With RPBE on rescaled rev-vdW-DF2 geometries, we obtain for Rh_Al in CoAl(110) (Al/Co-terminated, site depth 4.1 Å) (remark: the same calculation in rev-vdW-DF2 missed its lab check on pure metals) a formation energy of substitutional Rh on the Al site (referenced to the elemental solids) of 2.07 eV. With PBEsol on r2SCAN+rVV10 geometries, we obtain for a shorted capacitor of wurtzite Al0.67Sc0.33N (0001) between Ti-ended TiN(111) electrodes (8 cation planes thick, ordered alloy with zigzag chains of the rarer cation, rock-salt TiN strained to fit the film, single domain, with In in place of all the outermost cations at its top interface) (remark: not checked against measurements; the electrode is strained by up to 5.6%; an interface reacted) a difference in average electron barrier height of the two interfaces (polarization up minus down) of -0.87 eV and a ΔE (Pup state minus P_down state) of -2.10 J/m². With HSE06 on r2SCAN geometries, we obtain for an O atom (neighbours Ga at 1.87 Å (which has 4 O), Zn at 2.03 Å (4 O), In at 2.06 Å (3 O), Zn at 2.17 Å (4 O); 3.27 Å from the defect) at an O vacancy (charge +2; the missing O was bonded to 2 In and 2 Zn; nearest metals In at 2.4 Å, In at 2.4 Å, Zn at 2.6 Å, Zn at 3.4 Å and Zn at 3.5 Å) in amorphous InGaZnO_x (In/Ga/Zn molar ratio 2/1/3) (remark: such values missed their lab check; a learned potential made the glass) a NQCC C_Q for ¹⁷O of -3.91 MHz and a quadrupolar asymmetry parameter ηQ of 0.47. Calculations on the Hf-Ga pair (Hf_Al–Ga_Al) in α-Al2O3 (R-3c, #167) (charge 0, spin 1/2, about C3 symmetry, nucleus: Al with 6 O at 1.84 to 1.99 Å, 3.37 Å from the atom with the most spin, mean of 3 alike) with HSE (remark: this charge is never the stable one) yield an aluminum-27 nuclear quadrupole coupling eQV_zz/h of -3.05 MHz, an electric field gradient asymmetry parameter of 0.86, an integrated spin magnetization in the atom's Voronoi volume of 0.001 electrons and a p-projected spin magnetization within the atom's PAW sphere of 0.001 electrons. Calculations on (Co_MoV_Se) pair in suspended monolayer 2H-MoSe2 with rev-vdW-DF2 (remark: not checked against measurements) yield a formation energy when neutral (from hcp Co, bcc Mo and solid Se) of 4.35 eV. Calculations on the loss of one H atom from adsorbed CH3CH2OH to the Mo(110) surface, leaving CH3CH2O* and H*, at a N(CH3)2 precoverage of 4.5 per nm² (supercell area of 1.12 nm²) with harmonic transition-state theory on RPBE//rev-vdW-DF2 (remark: the layer rearranges into a higher form than its reference, and a lower one may exist) yield a log10 of the reverse rate coefficient in s⁻¹ per surface site at 300 °C, for unit coverages of the reacting species of 1.9. With RPBE//rev-vdW-DF2, we obtain for the reaction NiCp(NO)* → Ni(Cp)* + NO* on Al/Ni-terminated NiAl(110) precovered with 22.4 Ni per nm² (supercell area of 0.94 nm²) (remark: the surface itself rearranges; the layer rearranges into a higher form than its reference, and a lower one may exist) a transition-state energy referenced to the vapour-phase reactant of -1.77 eV. Calculations on perovskite BaTiO3:Mg,La (1 Mg_Ti + 2 La_Ba per 8 f.u.) (stress-free monoclinic Cm phase, most stable ordering found, pseudocubic frame with a ≤ b ≤ c) with GGA-PBEsol (remark: not checked against measurements) yield an a-axis lattice constant of 3.945 Å, a unit-cell edge length b of 3.982 Å, a c lattice parameter of 3.982 Å, a unit-cell volume per formula unit (V/Z) of 62.56 Å^3, an avg. ∠M–X–M (X = anion linking MX₆ octahedra) of 173.0 degrees and a maximum lattice angle deviation from 90° of 0.3 degrees. With HSE06 ΔSCF on r2SCAN geometries, we obtain for an O atom (of a hydroxyl; neighbours Ga at 1.91 Å (which has 4 O), Ga at 1.98 Å (4 O); H at 0.988 Å; 0.99 Å from the defect) at interstitial H (charge -1; as a hydroxyl; nearest metals Ga at 2.5 Å, Ga at 2.5 Å, Ga at 2.7 Å, Ga at 2.9 Å and Zn at 2.9 Å) in amorphous InGaZnO_x (In/Ga/Zn molar ratio 1/4/1) (remark: a learned potential made the glass; metals trap two of the electrons, and in HSE06 such forms are almost never as stable as charge +1; includes a lasting rearrangement of the glass; without the cell's charged background, about 0.2 eV higher per unit of positive charge) an O 1s core-level binding energy shift relative to the O average in the defect-free film of 1.11 eV. With RPBE//rev-vdW-DF2, we obtain for the reaction AlI3* → AlI2* + I* on Al-terminated γ-TiAl(110) precovered with 4.4 N(CH3)2 per nm² (supercell area of 1.37 nm²) (remark: the saddle has no imaginary mode on a rigid slab; the layer rearranges into a higher form than its reference, and a lower one may exist; the clean surface's value is doubtful; it binds differently on the clean surface) a coverage-induced shift of the transition-state energy from its clean-surface value, both relative to the gas phase of 3.74 eV. With r2SCAN+rVV10, we obtain for polar orthorhombic (Pca21) ZrO2 with La on 6.25% of the cation sites and Ta on 6.25% of the cation sites ((001) layer under equibiaxial strain of 0%, one Zr28La2Ta2O64 special quasi-random cell, domain-wall-free switching through Pbcm with oxygen displaced across the cation layers) (remark: not checked against measurements) a ferroelectric switching barrier of 123.6 meV per formula unit, a reaction energy of polarization switching, E_final − E_initial, without dopant rearrangement of -0.4 meV per formula unit and a half of the polarisation reversal 2P_s along the c-axis of 67.7 μC/cm². With PBEsol ΔSCF on r2SCAN+rVV10 geometries, we obtain for a Ti atom (in Cl3Ti; bonded to 3 Cl, and to 2 Ge and 2 Si of the surface) of reacted TiCl4 (split into Cl3Ti (on Ge and Si) and Cl (on Si)) on adsorbate-free (100) surface of Si0.5Ge0.5 with p(2×2)-ordered tilted dimers (coverage 0.82 × 10¹⁴ cm⁻²) (remark: its lab check passed, but had no case like this; one random arrangement of the alloy; its calibration, in a metal, may not carry over; other products may be lower; less sure, as electrons probably drifted into a level that the hole pulls down; less sure for a transition metal in a compound) a binding energy Eb of the titanium 2p3/2 level with respect to the vacuum level of the surface without adsorbates (calibrated to one measured line) of 460.28 eV.